Computed values

| formula | symmetry | system | functional | defect formation enthalpy ΔHf [eV] |
|---|---|---|---|---|
| AuPt | R-3m, #166 | point defect V(Au)⁰, Au-rich | DFT (r2SCAN) | 0.5 |
| PdPrKO3 | C2/m, #12 | point defect V(O)⁰, O-rich | DFT (r2SCAN) | 3.0 |
| Fe3Ni3Pt2 | Pmmm | neutral Ni vacancy, Ni-rich | DFT (r2SCAN) | 1.6 |
| Sn2CdAs2 | R-3m, #166 | point defect V(Cd)⁰, Cd-rich | r2SCAN+rVV10 | 0.3 |
| BiAsS3 | Pna2_1, #33 | point defect V(S)⁰, S-rich | DFT (r2SCAN) | 1.1 |
| Y2GaCrO6 | P21/c | neutral Cr vacancy, Cr-rich | DFT (r2SCAN) | 6.4 |
| Tl4Au6Se5 | P31m | neutral Se vacancy, Se-rich | DFT (r2SCAN) | 1.4 |
| CuCd2AlTe4 | I-42m | neutral Te vacancy, Te-rich | r2SCAN+rVV10 | 2.8 |
| silver bismuth telluride | R-3m, #166 | point defect V(Ag)⁰, Ag-rich | r2SCAN+rVV10 | 0.1 |
| Sc2Ba3O5Te | P4/mmm, #123 | point defect V(O)⁰, O-rich | DFT (r2SCAN) | 6.7 |
| In2GeSe | I-42d, #122 | point defect V(Se)⁰, Se-rich | r2SCAN+rVV10 | 3.0 |
| MgCdSe2 | P-4m2 | neutral Cd vacancy, Cd-rich | DFT (r2SCAN) | 4.2 |
| BeAg2SiS4 | I-4, #82 | point defect V(S)⁰, S-rich | DFT (r2SCAN) | 2.5 |
| InZnAsSe | R3m, #160 | point defect V(Se)⁰, Se-rich | DFT (r2SCAN) | 3.2 |
| Pd2YSr | P4/mmm, #123 | point defect V(Sr)⁰, Sr-rich | r2SCAN+rVV10 | 1.4 |
| Ir3Hf5 | P6_122, #178 | point defect V(Ir)⁰, Ir-rich | DFT (r2SCAN) | 4.0 |
| ZrMgN2 | P3m1, #156 | point defect V(N)⁰, N-rich | DFT (r2SCAN) | 4.1 |
| infinite-layer NiNdO2 | - | point defect V(O)⁰, O-rich | DFT (r2SCAN) | 4.8 |
| HgCaO2 | R-3m, #166 | point defect V(O)⁰, O-rich | DFT (r2SCAN) | 2.6 |
| Ti2PbBaO6 | Amm2, #38 | point defect V(O)⁰, O-rich | DFT (r2SCAN) | 5.3 |
| AuPtBa | P-6m2, #187 | point defect V(Au)⁰, Au-rich | DFT (r2SCAN) | 1.3 |
| CeTi2O6 | C2/c | neutral Ti vacancy, Ti-rich | DFT (r2SCAN) | 13.2 |
| Ti2Si2O7 | C2/m, #12 | point defect V(O)⁰, O-rich | hybrid DFT (HSE06) | 5.2 |
| In2Cs8O7 | P2_1/c, #14 | point defect V(O)⁰, O-rich | DFT (r2SCAN) | 3.6 |